Computed values

| crystal | case | theory | remark | mean bond length from W to the ligand's carboxyl O [Å] | mean bond length from W to oxo [Å] | mean bond length from W to hydroxide [Å] | mean bond length from W to water [Å] | number of hydrogen bonds donated to the outer waters | number of hydrogen bonds accepted from the outer waters |
|---|---|---|---|---|---|---|---|---|---|
| aqueous [WO2(C2HO4)(C2H2O4)(OH)(H2O)] | octahedral, singlet, ligand bound by 2 carboxyl O, protonated at carboxyl O ×3; ligand, in any protonation state: oxalate | B3LYP-D4/C-PCM with 12 explicit outer waters | a species may have a lower form | 2.215 | 1.740 | 1.901 | 2.201 | 4 | 4 |
| [WO$_{2}$(C$_{2}$O$_{4}$)(OH)(H$_{2}$O)]- (solvent: water) | octahedral, singlet, ligand bound by 2 carboxyl O; ligand, in any protonation state: oxalate | B3LYP-D4/C-PCM with 12 explicit outer waters | a structure keeps a stray imaginary mode | 2.103 | 1.755 | 1.885 | 2.288 | 3 | 7 |